We ran PBEsol+SOC on Na2Zn2GeSn (space group P-6m2) and found that its volume is 20.4 Å³ per atom.

When In7GaP5Sb3 (space group R3m) (+1.5% biaxial strain parallel to (0001)) is calculated with r2SCAN+SOC, the volume is 29.0 Å³ per atom.

We ran PET-OMAD-S+D3(BJ) (machine-learned potential) on BeCd2Te3 (space group Cmc21) and found that its volume is 28.4 Å³ per atom.

We ran DFT-PBEsol on TiTaMoCo (space group F-43m) and found that its volume is 14.5 Å³ per atom.

We ran MS-PBEl on FePdMn2N (space group P4/mmm) (remark: doubtful) and found that its volume is 12.2 Å³ per atom.

When Ti2FeCu9 (space group P4/mmm) is calculated with EAM (force field), the volume is 12.8 Å³ per atom.

We ran HSE12s on TaCo3B2 (space group P6/mmm) and found that its volume is 9.4 Å³ per atom.

We ran r2SCAN+D3(BJ) on C5H5I3Zr (space group P21/m) (under an applied pressure of 1.5 GPa) and found that its volume is 17.4 Å³ per atom.

We ran LAK on K2AgBr7 (space group I4/mmm) and found that its volume is 36.5 Å³ per atom.

When CoSn2Si2 (space group C2/m) is calculated with DFT (r2SCAN), the volume is 18.5 Å³ per atom.

When RbCd4Bi3 (space group P4/mmm) is calculated with MACE-MPA-0 (machine-learned potential), the volume is 33.9 Å³ per atom.

When TlRuCrO6 (space group P312) is calculated with DFT-PBEsol (remark: doubtful), the volume is 11.7 Å³ per atom.

We ran DFT (r2SCAN) on V12Sn2SiGe (space group Fm-3) and found that its volume is 14.1 Å³ per atom.

We ran DFT-PBEsol on GeCSi6 (space group Cmm2) and found that its volume is 18.8 Å³ per atom.

When PtAu2AgIn2 (space group R3m) is calculated with DFT-PBEsol, the volume is 20.7 Å³ per atom.

When Fe3Co2Ni7 (space group C2) (-2% biaxial strain parallel to (001)) is calculated with MEAM (force field), the volume is 11.0 Å³ per atom.